DFT results

Task: estimate the optB88-vdW on rev-vdW-DF2 geometries result for an ordered monolayer of the phosphonic acid C6H6F9O3P (R-PO(OH)2 → RPO3H* + H*, R = 1H,1H,2H,2H-perfluorohexyl, H* on a surface anion) on bare (10-10) surface of AlN (2.59 molecules/nm², 2 per cell) (remark: this kind of calculation missed its lab check; such changes were mostly too negative; protons moved, so the layer isn't quite the equation's product).
Answer: change in work function on coating (the step in the vacuum level, with no band bending) 2.20 eV

Task: estimate the optB88-vdW on rev-vdW-DF2 geometries result for an ordered monolayer of the phosphonic acid C12H24F3O3P (R-PO(OH)2 → RPO3H* + ½ H2, R = 12,12,12-trifluorododecyl) on clean Ni(111) single-crystal surface (3.85 molecules/nm², 1 per cell) (remark: this kind of calculation missed its lab check; such changes were mostly too negative; noisy by about 0.05 eV).
Answer: change in work function on coating 0.32 eV

Q: What does rev-vdW-DF2 give for an ordered monolayer of the phosphonic acid C6H7O3P (R-PO(OH)2 → RPO3* + H2, R = phenyl) on clean Ag(111) single-crystal surface (4.63 molecules/nm², 2 per cell) (remark: this kind of calculation missed its lab check; such changes were mostly too negative)?
A: The change in work function on coating is 0.20 eV.

Q: What does r²SCAN+rVV10 on rev-vdW-DF2 geometries give for an ordered monolayer of the carboxylic acid C5H10O2 (R-COOH → RCOO* + H*, R = butyl, H* on a surface anion) on bare tetragonal SrTiO3(001), SrO-ended (3.3 molecules per nm², 1 per cell) (remark: this kind of calculation missed its lab check; such changes were mostly too negative)?
A: The change in work function on coating (the step in the vacuum level, with no band bending) is 1.66 eV.